{"compound": "LaPdP", "space_group": "P63/mmc", "system": "(11-20) surface, 4.2 Å film", "method": "r²SCAN+SOC", "remark": "doubtful: it includes the strain energy of another functional's geometry", "specific surface energy [J/m2]": 1.26}
{"compound": "NbNiAs", "space_group": "Pnma", "system": "(100) surface, thickness t = 6.2 Å", "method": "HISS", "remark": "doubtful: it includes the strain energy of another functional's geometry", "specific surface energy [J/m2]": 2.60}
{"compound": "TaNb2Mo3", "space_group": "Amm2", "system": "(010) surface, thickness t = 9.6 Å", "method": "WC", "remark": "doubtful: it includes the strain energy of another functional's geometry", "specific surface energy [J/m2]": 3.47}
{"compound": "KNaCu2Te2", "space_group": "P-3m1", "system": "(11-20) surface, thickness t = 8.8 Å", "method": "r2SCAN", "specific surface energy [J/m2]": 0.43}
{"compound": "UWC2", "space_group": "Pnma", "system": "(001) surface, thickness t = 16.5 Å", "method": "HSE06", "remark": "doubtful: it includes the strain energy of another functional's geometry", "specific surface energy [J/m2]": 3.35}
{"compound": "Ca3Ag2Zn", "space_group": "P4/mmm", "system": "(101) surface, thickness t = 3.4 Å", "method": "r²SCAN+SOC", "remark": "doubtful: it includes the strain energy of another functional's geometry", "specific surface energy [J/m2]": 0.85}
{"compound": "Ba8La", "space_group": "I4/mmm", "system": "(100) surface, thickness t = 6.3 Å", "method": "PBEsol", "specific surface energy [J/m2]": 0.43}
{"compound": "Sn2Ge3SeTe4", "space_group": "R3m", "system": "(11-20) surface, thickness t = 8.5 Å", "method": "MACE-MPA-0 (machine-learned potential)", "specific surface energy [J/m2]": 0.20}